Simulation summary

r2SCAN ΔSCF predicts that a pair made of a germanium atom occupying an aluminum lattice site and a sulfur atom occupying a nitrogen lattice site in AlN (charge 0, atom: S with 3 Al at 2.22 to 2.25 Å and 1 Ge at 2.49 Å, part of the defect) (remark: such values missed their lab check, which had only other elements) has a S 2p core-level shift with respect to S_N in the +1 charge state of -0.76 eV, an initial-state component of the S 2p XPS chemical shift, referenced to sulfur substituting for nitrogen in the +1 charge state of -0.55 eV and a final-state screening term in ΔE_B(S 2p) relative to S_N(q = +1) of -0.21 eV. PBEsol ΔSCF on r2SCAN geometries predicts that Be on In's site next to S on P's site in zinc-blende InP in F-43m (charge 0, atom: S with 1 Be at 2.36 Å and 3 In at 2.64 Å, part of the defect) (remark: such values missed their lab check, which had only other elements; one k-point can split like atoms by about 0.3 eV) has a S 2p core-level shift with respect to S_P in the +1 charge state of -0.26 eV. PBEsol ΔSCF on r2SCAN geometries predicts that a pair made of a phosphorus atom occupying a sulfur lattice site and a rhenium atom occupying a molybdenum lattice site in molybdenite (MoS2) in P6_3/mmc (2H polytype, at the measured lattice, charge 0, atom: S with 1 Re at 2.38 Å and 2 Mo at 2.40 to 2.41 Å, 2.4 Å from the defect) (remark: such values missed their lab check, which had only other elements) has a change in sulfur 2p binding energy from its perfect-crystal value of 0.25 eV.